DFT results

According to BEEF-vdW, a 2D form of Ga$_2$Mn$_2$Se$_5$ (bilayer, parallel stacking, Se above subsurface Se) has a net magnetic moment μ of 1.08 μB per atom.